Formula	Space group	System	Method	Remark	Result
Ni4Bi3Sb	No. 187	+3% uniaxial deformation along [1-100]	PBEsol	-	electronic density of states near the Fermi level (within about 0.2 eV) 0.645 states/eV per atom; elastic strain energy 4.875 meV/atom; uniaxial stress (tension positive) 2.921 GPa
GaBNAs	No. 187	+1% uniaxial deformation along [11-20]	LDA	-	frequency of the lowest Γ-point optical mode (negative values denote imaginary frequencies) 33.78 cm^-1
Ba2Ge2S3Se3	No. 12	-	rev-vdW-DF2	-	crystal density 5.068 g cm⁻³; average nearest-neighbor distance ⟨dNN⟩ 2.761 Å; length of lattice vector a 13.53 Å; b 3.970 Å; c 9.271 Å; β angle of the conventional unit cell 97.82 °
ordered In0.75Ga0.25Se	No. 156	+0.5% uniaxial deformation along [0001]	PBE+D3(BJ)	-	length of lattice vector a 3.960 Å; c 16.68 Å; crystal density 5.351 g cm⁻³; average nearest-neighbor distance ⟨dNN⟩ 2.617 Å; shortest bond length from Ga to its first coordination sphere 2.539 Å; maximum first-shell Ga–neighbour separation r_max 2.629 Å
HfTiRu2O8	P2/m	+1.2% uniaxial strain along [100]	PBEsol	doubtful: the average over energy may be far from the value at the Fermi level itself, and can even change the other way	electronic density of states near the Fermi level (within about 0.4 eV) 0.645 states/eV per atom
WO2	P42/mnm	on the lattice of RuO2	r2SCAN	-	electronic density of states near the Fermi level (within about 0.2 eV) 0.746 states/eV per atom
Pr2CuS4	I4/mmm	at 3 GPa	PBEsol	-	V/N 19.5 Å³ per atom
InGaPSb	No. 160	-	PBE+D3(BJ)	-	electronic density of states near the Fermi level (within about 0.2 eV) 0.155 states/eV per atom; ⟨vF⟩ 3.750 10⁵ m/s
ordered SnS0.5Se0.5	No. 166	lattice parameters set to Pb2SSe values	PBEsol	-	GH 28.26 GPa; Young's modulus E in the Hill approximation 68.95 GPa; elastic constant C11 76.59 GPa; elastic constant C12 19.41 GPa; elastic constant C13 27.49 GPa; elastic constant C33 67.27 GPa
ordered Sn0.5Si0.5C	No. 160	-	RPBE+D3	-	frequency of the lowest Γ-point optical mode (negative values denote imaginary frequencies) 167.3 cm^-1
Y3Hf3CoHg2	Amm2	-	PET-OMat-S (machine-learned potential)	-	GH 21.25 GPa; Young's modulus E in the Hill approximation 57.62 GPa
Li2TaNbO6	No. 148	-	PBEsol	-	calculated band gap 2.77 eV
NbSiC2	P3m1	-2% uniaxial strain along [11-20]	PET-OMAD-S (machine-learned potential)	-	elastic strain energy 4.221 meV/atom; uniaxial stress (tension positive) -5.539 GPa
In2GaYN4	No. 6	pressure: 3 GPa	r2SCAN	-	maximum first-shell Y–neighbour separation r_max 2.293 Å; volumetric change -2.054 %
MgCl2	No. 136	-	PBE	-	effective mass of electrons 0.36 m0
ordered Ge0.25Si0.75	No. 63	-	r2SCAN	-	length of lattice vector a 7.765 Å; b 10.98 Å; c 3.883 Å; crystal density 3.148 g cm⁻³; average nearest-neighbor distance ⟨dNN⟩ 2.362 Å
Bi2Se2Te	-	two-dimensional (2D) nanosheet	PBEsol	-	average nearest-neighbor distance ⟨dNN⟩ 2.926 Å; thickness between the outermost atoms 7.245 Å; length of lattice vector a 4.194 Å; mean bond length between the Bi site and its 6 nearest neighbours 3.033 Å
HgV2S4	No. 227	-	r2SCAN	-	calculated band gap 0.00 eV
CsAsBr4	No. 65	-	LDA	without LO-TO splitting	top zone-centre optical mode 212 cm^-1
Fe4CoNi	No. 38	strained +2.25% in shear between [010] and [100]	PBE	-	net spin moment 2.17 μB/atom
TiSiGeNbO8	I-4m2	-	WC	-	net spin moment 0.08 μB/atom
Ca4VNbO8	No. 65	-	r2SCAN	-	largest single-site spin moment (m_max) 1.640 Bohr magnetons
ZrGe3O8	No. 65	-	r2SCAN	-	V/N 10.2 Å³ per atom
ZrPt2CoSi4	No. 6	-	PBE	-	ΔHf -0.55 eV/atom